Simulation summary

With DFT-LDA, we obtain for ordered Sc0.75Al0.25N [C2/m, #12] a calculated minimum direct energy gap of 1.228 eV.